Relaxed structures from a DFT study of interstitial C in ZrO2 (P21/c)

They can include metastable forms and reference structures, such as a clean host or a free molecule. Learned potentials proposed many of the starting structures, and made any amorphous part.

A periodic cell (CO96Zr48, charge -1, net moment 1 μB), relaxed in HSE06:
145
Lattice="-4.2917 -10.4497 -5.2508 4.2917 -10.4497 5.2508 -11.1685 5.2249 5.2802" pbc="T T T"
Zr -3.394 -10.231 -3.723
O -4.957 -9.117 -2.739
O -4.491 -11.789 -2.495
O -4.51 -6.59 -2.502
O -2.632 -14.795 -1.818
O -2.639 -9.589 -1.812
O -7.763 -9.549 -1.848
O -2.644 -4.363 -1.846
Zr -6.065 -10.674 -1.512
Zr -6.086 -5.438 -1.515
Zr -3.824 -13.285 -1.087
Zr -8.965 -8.061 -1.105
Zr -3.822 -8.068 -1.094
O -2.073 -6.96 -0.889
O -2.137 -17.41 -0.815
O -2.088 -12.185 -0.808
O -7.268 -12.147 -0.753
O -12.381 -6.979 -0.792
O -7.257 -6.934 -0.791
O -0.229 -19.67 -0.11
O -5.387 -14.403 -0.108
O -0.193 -14.392 -0.128
O -10.543 -9.175 -0.112
O -5.389 -9.186 -0.11
O -0.225 -9.189 -0.136
O -10.528 -3.961 -0.087
O -5.388 -3.964 -0.11
O -0.24 -3.966 -0.119
O -4.928 -11.718 0.141
O -10.071 -6.489 0.138
O -4.927 -6.499 0.132
O -8.189 -8.742 0.741
O -3.057 -13.946 0.802
O -3.059 -8.711 0.794
O -8.204 -3.5 0.807
O -3.056 -3.509 0.794
O -13.401 -3.411 0.902
Zr -1.388 -18.101 1.104
Zr -1.344 -12.83 1.11
Zr -11.645 -7.616 1.111
Zr -6.487 -7.629 1.113
Zr -1.342 -7.617 1.084
Zr -11.583 -2.464 1.079
Zr -6.488 -2.399 1.109
Zr -1.344 -2.392 1.108
Zr -6.507 -12.788 1.164
Zr 0.782 -15.541 1.512
Zr -4.261 -15.441 1.532
Zr -9.406 -10.195 1.517
Zr 0.92 -10.235 1.527
Zr -9.373 -5.007 1.536
Zr -4.252 -5.006 1.533
Zr 0.907 -5.008 1.536
Zr -4.258 0.205 1.529
Zr -4.273 -10.231 1.557
O -2.534 -16.556 1.825
O -2.526 -11.33 1.826
O -12.822 -6.086 1.829
O -2.527 -6.109 1.811
O -7.674 -0.893 1.844
O -2.536 -0.905 1.843
O -7.721 -11.312 1.887
O -7.69 -6.14 1.865
O -5.834 -14.317 2.527
O -0.717 -14.297 2.514
O -10.995 -9.107 2.523
O -5.8 -9.083 2.521
O -0.658 -9.101 2.487
O -10.958 -3.904 2.515
O -5.818 -3.883 2.518
O -0.663 -3.88 2.512
O -5.803 1.341 2.507
O -5.34 -17.014 2.747
O -0.189 -11.789 2.749
O -0.215 -6.567 2.741
O -10.495 -11.775 2.795
O -5.353 -11.774 2.772
O -10.509 -6.575 2.771
O -5.354 -6.552 2.766
O -10.551 -1.361 2.771
O -5.345 -1.348 2.76
O -8.596 -9.344 3.286
O -3.507 -14.777 3.433
O -3.461 -9.552 3.424
O 1.668 -9.575 3.417
O -8.633 -4.328 3.434
O -3.482 -4.327 3.435
O -8.685 -14.862 3.498
O -8.633 0.869 3.456
Zr -6.915 -15.903 3.737
Zr -1.759 -10.677 3.726
Zr -1.763 -5.437 3.734
Zr -6.92 -0.23 3.743
Zr -12.081 -10.682 3.758
Zr -12.089 -5.445 3.752
Zr -6.92 -5.441 3.752
Zr -12.056 -0.171 3.767
Zr -7.082 -10.613 3.865
Zr 0.476 -13.302 4.146
Zr -4.691 -13.244 4.146
Zr -4.648 -8.059 4.141
Zr 0.461 -8.064 4.133
Zr -9.852 -8.017 4.136
Zr -9.831 -13.282 4.183
Zr -9.834 -2.833 4.171
Zr -4.673 -2.829 4.172
Zr -9.815 2.388 4.188
O -7.998 -12.411 4.369
O -2.955 -12.172 4.456
O 2.196 -12.183 4.459
O -8.128 -6.909 4.54
O -2.939 -6.94 4.46
O -8.123 -1.726 4.476
O -1.098 -9.188 5.124
O -6.241 -3.942 5.149
O -6.158 -9.11 5.157
O -11.046 -11.797 5.392
O -5.77 -11.708 5.42
O -0.632 -11.729 5.377
O -10.918 -6.51 5.408
O -5.737 -6.455 5.389
O -0.618 -6.492 5.372
O -10.942 -1.265 5.404
O -5.797 -1.264 5.39
O -10.934 3.937 5.408
C -8.587 -10.258 5.64
O 1.218 -8.754 6.029
O -8.831 -8.893 6.089
O -3.881 -8.724 6.073
O -9.062 -3.511 6.07
O -3.922 -3.472 6.094
O -9.077 1.728 6.082
Zr -7.224 -7.551 6.392
Zr -2.184 -7.61 6.359
Zr -7.349 -2.39 6.374
Zr -5.087 -10.22 6.792
Zr -5.084 -4.974 6.815
O -8.4 -11.097 6.898
O -8.544 -6.161 7.121
O -3.37 -6.094 7.089
O -8.541 -0.89 7.11
O -6.633 -9.079 7.795
O -6.682 -3.865 7.787
O -6.187 -6.553 8.028
Zr -7.782 -5.458 9.011

A periodic cell (CO96Zr48), relaxed in HSE06:
145
Lattice="-4.2917 -10.4497 -5.2508 4.2917 -10.4497 5.2508 -11.1685 5.2249 5.2802" pbc="T T T"
Zr -3.424 -10.251 -3.736
O -5.022 -9.144 -2.746
O -4.571 -11.787 -2.504
O -4.508 -6.596 -2.495
O -7.755 -9.605 -1.866
O -2.598 -14.782 -1.82
O -2.658 -9.567 -1.84
O -2.645 -4.398 -1.835
Zr -6.071 -5.445 -1.515
Zr -6.023 -10.639 -1.409
Zr -3.81 -13.29 -1.099
Zr -8.96 -8.074 -1.102
Zr -3.805 -8.051 -1.092
O -2.083 -17.404 -0.806
O -2.114 -12.157 -0.789
O -7.255 -12.142 -0.775
O -12.366 -6.969 -0.791
O -7.246 -6.962 -0.8
O -2.096 -6.963 -0.793
O -0.214 -19.616 -0.107
O -5.385 -14.374 -0.121
O -0.226 -14.396 -0.122
O -10.517 -9.192 -0.103
O -5.377 -9.183 -0.093
O -0.233 -9.185 -0.124
O -10.536 -3.962 -0.099
O -5.39 -3.966 -0.108
O -0.187 -3.991 -0.134
O -10.061 -6.504 0.144
O -4.928 -6.503 0.142
O -4.924 -11.704 0.153
O -3.062 -13.932 0.797
O -8.182 -8.755 0.781
O -3.053 -8.732 0.804
O -3.021 -3.559 0.758
O -13.362 -3.526 0.829
O -8.21 -3.512 0.817
C -2.246 -0.47 0.861
Zr -1.213 -2.497 1.011
Zr -1.383 -18.052 1.114
Zr -6.5 -12.843 1.123
Zr -1.337 -12.837 1.102
Zr -11.645 -7.619 1.123
Zr -6.496 -7.606 1.125
Zr -1.333 -7.626 1.115
Zr -11.652 -2.406 1.123
Zr -6.502 -2.391 1.121
Zr 0.908 -15.464 1.519
Zr -4.248 -15.436 1.535
Zr -9.397 -10.23 1.545
Zr 0.908 -10.231 1.543
Zr -9.404 -5.007 1.549
Zr -4.236 -4.998 1.536
Zr 0.947 -5.033 1.53
Zr -4.315 0.267 1.493
Zr -4.234 -10.222 1.569
O -2.493 -16.475 1.82
O -2.532 -11.345 1.849
O -2.533 -6.13 1.848
O -2.748 -1.175 1.84
O -7.692 -0.896 1.843
O -7.685 -11.342 1.857
O -12.856 -6.134 1.861
O -7.695 -6.13 1.856
O -5.814 -14.322 2.518
O -0.658 -14.336 2.508
O -10.956 -9.108 2.527
O -5.812 -9.097 2.523
O -0.663 -9.112 2.508
O -10.972 -3.892 2.53
O -5.808 -3.876 2.524
O -0.61 -3.905 2.509
O -5.84 1.388 2.53
O -5.343 -16.998 2.759
O -10.495 -11.795 2.778
O -5.36 -11.788 2.774
O -0.203 -11.805 2.755
O -10.519 -6.567 2.777
O -5.365 -6.561 2.774
O -0.199 -6.57 2.758
O -10.514 -1.356 2.775
O -5.384 -1.332 2.768
O -8.629 -14.78 3.446
O -3.491 -14.779 3.443
O -3.485 -9.555 3.444
O -8.629 -9.541 3.438
O -8.635 -4.331 3.442
O -3.472 -4.304 3.419
O -8.632 0.873 3.43
O 1.646 -9.561 3.476
Zr -6.911 -15.897 3.746
Zr -1.766 -10.68 3.737
Zr -12.087 -5.444 3.748
Zr -1.773 -5.436 3.731
Zr -12.074 -0.243 3.741
Zr -12.053 -10.672 3.763
Zr -6.927 -10.671 3.755
Zr -6.922 -5.444 3.754
Zr -6.93 -0.229 3.752
Zr 0.459 -13.332 4.137
Zr -9.798 2.396 4.144
Zr -9.831 -13.292 4.185
Zr -4.681 -13.279 4.174
Zr -9.828 -8.052 4.182
Zr -4.685 -8.053 4.177
Zr 0.471 -8.026 4.176
Zr -9.831 -2.842 4.184
Zr -4.68 -2.824 4.171
O 2.248 -12.354 4.347
O -8.12 -12.168 4.487
O -2.973 -12.17 4.473
O -8.128 -6.927 4.501
O -2.982 -6.926 4.471
O -8.12 -1.724 4.492
O -1.123 -9.178 5.126
O -6.247 -9.18 5.15
O -6.244 -3.955 5.156
O -10.945 -11.713 5.407
O -5.793 -11.724 5.398
O -0.652 -11.728 5.374
O -10.948 -6.489 5.407
O -5.797 -6.491 5.403
O -0.671 -6.443 5.369
O -10.94 -1.285 5.409
O -5.787 -1.278 5.403
O -10.8 3.892 5.362
O -9.072 -8.729 6.082
O -3.921 -8.718 6.069
O -9.072 -3.508 6.087
O -3.917 -3.504 6.06
O -9.044 1.696 6.063
O 1.067 -8.452 6.155
Zr -7.366 -7.598 6.399
Zr -2.211 -7.587 6.365
Zr -7.345 -2.407 6.388
Zr -5.11 -10.228 6.79
Zr -5.126 -5.004 6.818
O -8.547 -11.357 7.104
O -8.553 -6.099 7.143
O -3.401 -6.11 7.107
O -8.529 -0.906 7.122
O -6.675 -9.109 7.775
O -6.684 -3.887 7.803
O -6.226 -6.562 8.024
Zr -7.831 -5.46 9.098

A periodic cell (CO96Zr48, charge -2), relaxed in HSE06:
145
Lattice="-4.2917 -10.4497 -5.2508 4.2917 -10.4497 5.2508 -11.1685 5.2249 5.2802" pbc="T T T"
Zr -3.493 -10.269 -3.711
O -4.88 -8.975 -2.684
O -4.383 -11.832 -2.472
O -4.499 -6.514 -2.49
O -2.636 -4.394 -1.867
O -2.607 -14.787 -1.828
O -7.826 -9.594 -1.82
O -2.619 -9.564 -1.822
Zr -6.084 -10.655 -1.662
Zr -6.073 -5.443 -1.516
Zr -3.821 -13.283 -1.09
Zr -8.989 -8.072 -1.108
Zr -3.816 -8.048 -1.082
O -2.083 -17.402 -0.827
O -2.074 -12.186 -0.796
O -12.381 -6.967 -0.794
O -7.251 -6.965 -0.81
O -2.086 -6.947 -0.791
O -7.312 -12.107 -0.635
O -0.256 -19.622 -0.104
O -5.391 -14.394 -0.111
O -0.221 -14.405 -0.126
O -10.536 -9.183 -0.099
O -5.379 -9.178 -0.102
O -0.222 -9.183 -0.129
O -10.538 -3.96 -0.102
O -5.408 -3.966 -0.121
O -0.189 -3.987 -0.142
O -10.074 -6.491 0.136
O -4.929 -6.496 0.134
O -4.89 -11.748 0.151
O -3.022 -3.622 0.688
O -3.048 -13.947 0.813
O -8.211 -8.732 0.806
O -3.042 -8.739 0.801
O -13.382 -3.533 0.823
O -8.21 -3.503 0.813
Zr -1.312 -2.414 1.026
Zr -1.373 -18.047 1.113
Zr -6.496 -12.808 1.116
Zr -1.338 -12.828 1.097
Zr -11.658 -7.603 1.12
Zr -6.488 -7.638 1.099
Zr -1.335 -7.618 1.107
Zr -11.676 -2.419 1.121
Zr -6.488 -2.382 1.116
C -2.098 -0.373 1.397
Zr 0.901 -15.463 1.518
Zr -4.258 -15.433 1.533
Zr -9.401 -10.224 1.549
Zr -4.26 -10.235 1.512
Zr 0.905 -10.227 1.528
Zr -9.394 -5.007 1.545
Zr -4.241 -4.998 1.52
Zr 0.918 -5.002 1.526
Zr -4.151 0.183 1.49
O -2.509 -16.491 1.819
O -2.529 -11.338 1.832
O -12.846 -6.11 1.84
O -7.682 -6.119 1.838
O -7.711 -0.899 1.834
O -7.71 -11.346 1.907
O -2.544 -6.143 1.851
O -2.799 -1.466 2.157
O -5.814 -14.326 2.529
O -0.658 -14.311 2.503
O -10.962 -9.1 2.525
O -5.822 -9.114 2.516
O -0.663 -9.102 2.498
O -10.959 -3.886 2.524
O -5.805 -3.887 2.502
O -0.641 -3.902 2.506
O -5.859 1.386 2.538
O -0.2 -11.785 2.738
O -5.342 -16.997 2.754
O -10.507 -11.795 2.779
O -5.363 -11.783 2.775
O -10.508 -6.565 2.766
O -5.362 -6.58 2.761
O -0.204 -6.564 2.752
O -10.521 -1.352 2.776
O -5.421 -1.347 2.77
O -8.636 -14.788 3.444
O -3.495 -14.772 3.44
O -3.487 -9.558 3.423
O -8.63 -4.332 3.442
O -3.47 -4.302 3.409
O -8.647 0.879 3.426
O 1.63 -9.589 3.478
O -8.642 -9.544 3.455
Zr -6.92 -15.898 3.735
Zr -12.068 -10.669 3.75
Zr -1.766 -10.672 3.729
Zr -12.097 -5.44 3.734
Zr -6.907 -5.44 3.735
Zr -1.773 -5.435 3.727
Zr -12.076 -0.229 3.745
Zr -6.921 -0.21 3.731
Zr -6.936 -10.676 3.761
Zr 0.471 -13.325 4.122
Zr -9.848 -13.307 4.193
Zr -4.684 -13.279 4.172
Zr -4.672 -8.064 4.16
Zr -9.832 -8.045 4.179
Zr 0.466 -8.033 4.169
Zr -9.827 -2.832 4.18
Zr -4.644 -2.801 4.178
Zr -9.826 2.397 4.152
O 2.275 -12.367 4.286
O -8.135 -12.18 4.489
O -2.973 -12.158 4.471
O -8.116 -6.932 4.477
O -2.975 -6.939 4.464
O -8.12 -1.72 4.48
O -6.247 -9.175 5.146
O -1.102 -9.197 5.12
O -6.238 -3.945 5.144
O -10.845 3.916 5.343
O -0.616 -11.762 5.356
O -10.951 -11.722 5.404
O -5.808 -11.724 5.397
O -10.929 -6.486 5.402
O -5.791 -6.486 5.388
O -0.665 -6.457 5.366
O -10.934 -1.281 5.411
O -5.797 -1.262 5.407
O -9.072 -8.712 6.079
O -3.919 -8.731 6.056
O 1.093 -8.471 6.106
O -9.074 -3.492 6.089
O -3.91 -3.53 6.069
O -9.054 1.713 6.064
Zr -7.363 -7.594 6.382
Zr -2.189 -7.626 6.367
Zr -7.346 -2.392 6.379
Zr -5.117 -10.228 6.789
Zr -5.118 -5.004 6.804
O -8.547 -11.354 7.09
O -8.539 -6.074 7.099
O -3.398 -6.13 7.102
O -8.535 -0.888 7.102
O -6.682 -9.106 7.764
O -6.682 -3.883 7.795
O -6.226 -6.568 8.008
Zr -7.84 -5.479 9.075

A periodic cell (CO96Zr48, charge -1, net moment 1 μB), relaxed in HSE06:
145
Lattice="-4.2917 -10.4497 -5.2508 4.2917 -10.4497 5.2508 -11.1685 5.2249 5.2802" pbc="T T T"
Zr -3.384 -10.223 -3.72
O -4.958 -9.105 -2.743
O -4.503 -11.795 -2.496
O -4.476 -6.562 -2.511
O -2.619 -14.772 -1.844
O -7.801 -9.634 -1.809
O -2.63 -9.541 -1.829
O -2.621 -4.327 -1.831
Zr -6.068 -10.677 -1.517
Zr -6.045 -5.456 -1.536
Zr -3.817 -13.282 -1.097
Zr -3.827 -8.056 -1.092
Zr -8.936 -8.023 -1.128
O -7.017 -7.14 -0.915
O -2.099 -17.398 -0.803
O -7.243 -12.193 -0.788
O -2.117 -12.155 -0.772
O -12.479 -6.898 -0.768
O -2.102 -6.946 -0.794
O -9.059 -5.886 -0.325
O -0.238 -19.623 -0.125
O -5.379 -14.409 -0.116
O -0.229 -14.402 -0.131
O -10.535 -9.262 -0.106
O -5.35 -9.217 -0.1
O -0.23 -9.178 -0.111
O -5.385 -3.958 -0.116
O -0.246 -3.957 -0.131
O -10.603 -3.86 -0.113
O -4.926 -11.737 0.14
C -10.1 -6.518 0.157
O -4.883 -6.483 0.153
O -3.044 -13.963 0.772
O -8.208 -8.688 0.788
O -3.045 -8.735 0.804
O -13.371 -3.497 0.816
O -3.055 -3.501 0.8
O -8.223 -3.434 0.83
Zr -1.341 -18.066 1.103
Zr -6.495 -12.84 1.114
Zr -1.343 -12.842 1.111
Zr -11.664 -7.605 1.117
Zr -6.474 -7.623 1.099
Zr -1.342 -7.616 1.101
Zr -11.64 -2.387 1.112
Zr -6.498 -2.379 1.116
Zr -1.339 -2.39 1.1
Zr -4.241 -15.451 1.52
Zr 0.912 -15.451 1.519
Zr -9.405 -10.209 1.518
Zr -4.244 -10.237 1.536
Zr 0.901 -10.224 1.532
Zr -4.246 -4.998 1.538
Zr 0.903 -5.001 1.516
Zr -4.246 0.217 1.539
Zr -9.395 -4.957 1.602
O -2.522 -16.553 1.809
O -2.536 -11.35 1.847
O -7.682 -11.329 1.829
O -2.524 -6.111 1.834
O -7.68 -0.871 1.839
O -2.527 -0.894 1.825
O -12.881 -6.137 1.9
O -7.663 -6.128 1.874
O -5.8 -14.338 2.513
O -0.643 -14.331 2.5
O -10.968 -9.105 2.522
O -5.808 -9.105 2.506
O -0.663 -9.104 2.51
O -5.812 -3.881 2.519
O -0.659 -3.882 2.503
O -5.805 1.347 2.507
O -10.984 -3.854 2.553
O -5.387 -17.032 2.652
O -0.199 -6.571 2.739
O -10.514 -11.782 2.765
O -5.364 -11.8 2.769
O -0.211 -11.793 2.766
O -10.532 -6.563 2.844
O -5.336 -6.568 2.769
O -5.36 -1.35 2.761
O -10.507 -1.332 2.77
O -8.653 -14.751 3.42
O -3.415 -14.73 3.374
O -3.484 -9.553 3.427
O 1.661 -9.562 3.432
O -8.63 -9.531 3.413
O -3.48 -4.333 3.433
O -8.633 0.906 3.433
O -8.622 -4.311 3.476
Zr -6.958 -15.862 3.702
Zr -12.079 -10.664 3.745
Zr -6.93 -10.665 3.738
Zr -1.773 -10.672 3.741
Zr -6.915 -5.457 3.745
Zr -1.765 -5.446 3.724
Zr -12.082 -0.222 3.746
Zr -6.914 -0.219 3.747
Zr -12.088 -5.447 3.769
Zr -9.845 -13.267 4.178
Zr -4.675 -13.304 4.176
Zr 0.472 -13.286 4.157
Zr -9.836 -8.056 4.171
Zr -4.677 -8.059 4.16
Zr 0.473 -8.052 4.153
Zr -9.839 -2.821 4.187
Zr -4.679 -2.837 4.168
Zr -9.836 2.391 4.169
O -2.969 -12.152 4.473
O 2.184 -12.17 4.455
O -8.147 -12.133 4.477
O -8.128 -6.932 4.491
O -2.964 -6.939 4.46
O -8.122 -1.706 4.486
O -6.251 -9.164 5.134
O -1.092 -9.176 5.134
O -6.244 -3.961 5.151
O -0.625 -6.49 5.344
O -10.948 -11.713 5.395
O -5.799 -11.687 5.388
O -0.634 -11.716 5.385
O -10.957 -6.493 5.433
O -5.794 -6.493 5.389
O -10.943 -1.267 5.396
O -5.773 -1.307 5.396
O -10.958 3.963 5.404
O -9.066 -8.731 6.066
O -3.92 -8.725 6.052
O 1.23 -8.719 6.063
O -9.077 -3.496 6.084
O -3.911 -3.513 6.06
O -9.088 1.706 6.051
Zr -2.198 -7.613 6.346
Zr -7.36 -7.611 6.371
Zr -7.356 -2.384 6.374
Zr -5.107 -10.22 6.792
Zr -5.129 -4.997 6.787
O -8.552 -11.333 7.109
O -8.559 -6.116 7.112
O -3.434 -6.122 7.09
O -8.553 -0.891 7.107
O -6.678 -9.101 7.769
O -6.692 -3.873 7.778
O -6.236 -6.559 8.017
Zr -7.792 -5.445 9.008

A periodic cell (CO96Zr48, charge -3, net moment 1 μB), relaxed in HSE06:
145
Lattice="-4.2917 -10.4497 -5.2508 4.2917 -10.4497 5.2508 -11.1685 5.2249 5.2802" pbc="T T T"
Zr -3.366 -10.224 -3.697
O -4.951 -9.116 -2.719
O -4.486 -11.786 -2.466
O -4.495 -6.577 -2.479
O -2.617 -4.313 -1.852
O -2.59 -14.755 -1.836
O -2.611 -9.556 -1.821
O -7.741 -9.523 -1.824
Zr -6.06 -10.683 -1.461
Zr -6.031 -5.413 -1.502
Zr -3.806 -13.296 -1.077
Zr -8.938 -8.062 -1.096
Zr -3.81 -8.058 -1.069
O -2.097 -17.374 -0.774
O -2.098 -12.153 -0.775
O -12.402 -6.948 -0.781
O -2.104 -6.947 -0.789
O -7.279 -12.147 -0.705
O -7.253 -6.916 -0.747
O -0.24 -14.424 -0.152
O -0.226 -9.191 -0.172
O -0.192 -19.611 -0.072
O -5.375 -14.41 -0.103
O -10.516 -9.174 -0.139
O -5.38 -9.167 -0.077
O -10.544 -3.964 -0.113
O -5.378 -3.938 -0.107
O -0.231 -3.929 -0.117
O -10.08 -6.492 0.135
O -4.931 -11.724 0.151
O -4.924 -6.492 0.155
O -3.044 -13.974 0.797
O -8.212 -8.719 0.838
O -3.033 -8.749 0.799
O -3 -3.599 0.8
O -13.341 -3.516 0.828
O -8.229 -3.506 0.804
Zr -1.333 -18.068 1.117
Zr -6.5 -12.855 1.129
Zr -1.324 -12.828 1.12
Zr -1.29 -7.667 1.12
Zr -11.645 -7.612 1.102
Zr -11.647 -2.386 1.131
Zr -6.511 -2.403 1.129
Zr -1.332 -2.377 1.137
Zr -6.514 -7.569 1.168
Zr -4.236 -15.466 1.535
Zr 0.894 -15.436 1.519
Zr -9.396 -10.254 1.529
Zr -9.412 -4.995 1.537
Zr 0.914 -4.994 1.528
Zr -4.191 0.171 1.49
Zr -4.259 -10.213 1.554
Zr -4.25 -5.004 1.555
O -7.683 -11.353 1.849
O -2.594 -11.368 1.831
O -2.544 -16.6 1.862
O -2.524 -6.172 1.868
O -12.825 -6.125 1.868
O -7.696 -6.061 1.855
O -7.712 -0.904 1.858
O -2.609 -1.013 2.05
O -0.691 -14.377 2.446
O -5.801 -14.351 2.519
O -10.958 -9.097 2.488
O -5.846 -9.109 2.538
O -0.623 -9.129 2.496
O -10.979 -3.872 2.506
O -5.802 -3.878 2.531
O -5.766 1.318 2.469
O -0.625 -3.925 2.554
O -0.308 -11.802 2.744
O -5.345 -17.035 2.76
O -10.52 -11.789 2.778
O -5.379 -11.799 2.776
O -10.5 -6.564 2.762
O -5.376 -6.564 2.788
O -0.169 -6.587 2.75
O -10.528 -1.318 2.778
O -5.365 -1.349 2.783
O 1.831 -9.437 3.259
O -3.477 -14.784 3.43
O -3.495 -9.535 3.414
O -8.683 -4.308 3.445
O -3.449 -4.322 3.434
O -8.618 0.92 3.425
O -8.628 -14.794 3.45
O -8.716 -9.708 3.45
Zr -6.921 -15.907 3.732
Zr -1.779 -10.669 3.709
Zr -1.755 -5.477 3.731
Zr -6.914 -0.223 3.722
Zr -12.072 -10.68 3.759
Zr -6.93 -10.67 3.762
Zr -12.051 -5.448 3.773
Zr -12.103 -0.195 3.755
Zr -7.057 -5.477 3.891
Zr -9.823 -8.106 4.113
Zr 0.518 -8.117 4.087
Zr -9.822 -13.288 4.173
Zr -4.679 -13.283 4.166
Zr 0.578 -13.179 4.195
Zr -4.722 -8.041 4.184
O -7.967 -7.293 4.197
Zr -4.675 -2.852 4.165
Zr -9.855 -2.797 4.18
Zr -9.844 2.396 4.156
O -8.105 -12.2 4.476
O -3.013 -12.162 4.462
O -2.961 -6.953 4.477
O -8.108 -1.704 4.461
C 1.913 -11.719 4.879
O -1.046 -9.179 5.092
O -6.231 -9.215 5.17
O -6.2 -3.92 5.15
O -10.933 -11.73 5.417
O -5.798 -11.73 5.406
O -0.768 -11.709 5.424
O -10.897 -6.547 5.387
O -5.727 -6.531 5.41
O -0.621 -6.498 5.377
O -5.795 -1.267 5.4
O -10.965 -1.233 5.4
O -10.845 3.934 5.435
O -8.123 -5.577 5.861
O -9.083 -8.762 6.003
O 1.285 -8.774 6.011
O -9.053 1.708 6.049
O -3.885 -8.756 6.052
O -3.893 -3.537 6.072
O -9.178 -3.306 6.091
Zr -2.183 -7.632 6.345
Zr -7.491 -7.506 6.366
Zr -7.371 -2.395 6.377
Zr -5.13 -10.2 6.8
Zr -9.935 -5.148 6.765
Zr -5.136 -5.019 6.796
O -8.558 -11.344 7.109
O -3.385 -6.136 7.102
O -8.528 -0.853 7.107
O -6.673 -9.08 7.796
O -8.876 -6.744 7.786
O -6.626 -3.834 7.778
O -6.232 -6.528 8.024
Zr -7.75 -5.468 9.126

A periodic cell (CO96Zr48, charge -4), relaxed in HSE06:
145
Lattice="-4.2917 -10.4497 -5.2508 4.2917 -10.4497 5.2508 -11.1685 5.2249 5.2802" pbc="T T T"
Zr -3.39 -10.23 -3.747
O -4.963 -9.118 -2.737
O -4.485 -11.793 -2.467
O -4.504 -6.578 -2.479
O -2.596 -14.794 -1.837
O -2.651 -9.582 -1.836
O -7.745 -9.511 -1.804
O -2.63 -4.333 -1.839
Zr -6.047 -10.666 -1.47
Zr -6.015 -5.405 -1.506
Zr -3.806 -13.318 -1.087
Zr -8.96 -8.062 -1.065
Zr -3.803 -8.056 -1.086
O -2.105 -17.432 -0.79
O -2.101 -12.181 -0.796
O -12.384 -6.977 -0.781
O -2.114 -6.948 -0.812
O -7.246 -12.137 -0.717
O -7.263 -6.89 -0.748
O -0.246 -14.449 -0.168
O -0.357 -9.199 -0.226
O -5.327 -3.913 -0.162
O -0.221 -19.656 -0.097
O -5.368 -14.422 -0.111
O -10.535 -9.198 -0.116
O -5.381 -9.16 -0.094
O -10.516 -3.958 -0.112
O -0.244 -3.919 -0.119
O -4.918 -11.724 0.148
O -10.073 -6.491 0.144
O -4.93 -6.472 0.144
O -3.041 -13.975 0.793
O -8.217 -8.723 0.821
O -3.055 -8.724 0.804
O -13.341 -3.507 0.841
O -8.185 -3.518 0.814
O -2.988 -3.509 0.753
Zr -1.348 -18.096 1.107
Zr -6.512 -12.864 1.134
Zr -1.331 -12.83 1.105
Zr -1.294 -7.662 1.105
Zr -11.632 -7.622 1.109
Zr -11.636 -2.374 1.118
Zr -6.455 -2.387 1.086
Zr -6.521 -7.568 1.15
Zr -1.307 -2.36 1.171
Zr -4.234 -15.469 1.541
Zr 0.896 -15.449 1.493
Zr 1.188 -10.389 1.479
Zr -9.442 -10.313 1.527
Zr -4.257 -10.215 1.542
Zr -9.393 -5.003 1.548
Zr -4.227 -4.963 1.504
Zr 0.967 -5.044 1.534
Zr -4.24 0.216 1.557
O -2.534 -16.589 1.848
O -7.672 -11.353 1.841
O -2.581 -11.358 1.818
O -12.838 -6.126 1.836
O -2.517 -6.14 1.83
O -7.707 -6.088 1.895
O -7.681 -0.908 1.856
O -2.583 -0.952 2.011
O -0.646 -14.334 2.438
O -5.786 -14.343 2.522
O -10.968 -9.108 2.494
O -5.833 -9.093 2.514
O -10.985 -3.882 2.486
O -5.77 -3.851 2.475
O -0.617 -3.903 2.533
O -5.795 1.34 2.525
O -0.733 -9.077 2.553
O -0.314 -11.774 2.746
O -0.177 -6.568 2.742
O -5.346 -17.019 2.757
O -5.362 -11.795 2.78
O -10.515 -6.577 2.752
O -5.373 -6.547 2.774
O -10.539 -1.331 2.756
O -5.35 -1.324 2.76
O -10.401 -11.687 2.884
O -3.454 -14.763 3.42
O -8.63 -9.601 3.4
O -3.512 -9.558 3.423
O 1.677 -9.563 3.377
O -3.418 -4.292 3.382
O -8.604 -14.783 3.459
O -8.72 -4.344 3.5
O -8.639 0.849 3.47
Zr -6.946 -15.899 3.722
Zr -12.061 -10.742 3.719
Zr -6.911 -10.645 3.747
Zr -1.778 -10.636 3.714
Zr -12.086 -5.468 3.741
Zr -1.763 -5.466 3.711
Zr -12.093 -0.18 3.746
Zr -6.943 -0.294 3.779
Zr -7.02 -5.45 3.913
Zr 0.695 -13.111 4.068
Zr -9.843 -8.134 4.122
Zr 0.456 -8.093 4.12
Zr -9.957 -2.809 4.138
Zr -4.629 -2.807 4.141
Zr -4.667 -13.28 4.174
Zr -9.805 -13.25 4.207
Zr -4.717 -8.027 4.17
Zr -9.843 2.374 4.185
O -8.057 -7.132 4.357
O -8.142 -1.848 4.431
O -8.068 -12.167 4.489
O -2.972 -12.158 4.47
O -2.942 -6.953 4.462
O 2.136 -11.886 4.813
O -6.205 -9.214 5.141
O -6.107 -3.886 5.062
O -1.089 -9.174 5.15
O -10.955 -11.757 5.438
O -5.758 -11.73 5.414
O -0.626 -11.687 5.382
O -10.905 -6.558 5.375
O -5.674 -6.547 5.374
O -0.615 -6.504 5.377
O -5.801 -1.299 5.372
O -11 -1.202 5.353
O -10.879 3.91 5.443
O -9.073 -8.822 5.972
O 1.251 -8.777 6.031
O -3.882 -8.747 6.068
O -3.882 -3.546 6.058
O -9.045 1.69 6.074
O -9.528 -3.193 6.153
Zr -7.569 -2.824 6.272
Zr -2.203 -7.61 6.369
Zr -7.516 -7.443 6.398
C -7.869 -5.213 6.358
Zr -5.109 -10.195 6.794
Zr -5.226 -5.029 6.796
O -8.561 -11.353 7.107
O -3.41 -6.134 7.101
O -8.513 -0.949 7.109
O -6.662 -9.096 7.797
O -9.01 -6.941 7.774
O -6.551 -3.73 7.915
O -6.161 -6.573 8.082
Zr -7.79 -5.451 8.892
